DFT results

1. Ti3Ru (Fm-3m), (110) surface, 11.0 Å film: DFT-HSE06 (remark: doubtful: the cells may be in different spin or electronic states, so their differences needn't come from the stated change) net magnetization 0.9 Bohr magnetons per atom
2. CrAsTe (P213), (001) surface, 12.5 Å film: DFT (LDA) net magnetization 1.0 Bohr magnetons per atom
3. Mg3Gd (Fm-3m), (110) surface, 5.1 Å film: DFT-HSE06 (remark: not the ground state) net magnetization 1.9 Bohr magnetons per atom
4. NiMn$_3$Ba$_4$As$_4$N$_2$ (P1): DFT-HSE06 (remark: doubtful) net magnetization 0.8 Bohr magnetons per atom
5. Fe3Ni (R-3m), (0001) surface, 6.5 Å film: HISS net magnetization 2.5 Bohr magnetons per atom
6. Pt$_3$U (P6$_3$/mmc), (0001)-oriented surface, 7.4 Å thick layer: DFT-r2SCAN (remark: doubtful: the cell isn't fully relaxed) net magnetization 0.4 Bohr magnetons per atom
7. Ni$_2$PdCoFe$_2$ (C2/m), (100)-oriented surface, 7.5 Å thick layer: DFT-r2SCAN net magnetization 1.6 Bohr magnetons per atom
8. RhMnSrGe$_2$ (I$\bar{4}$m2), (100)-oriented surface, 6.2 Å thick layer: DFT-PBEsol net magnetization 0.6 Bohr magnetons per atom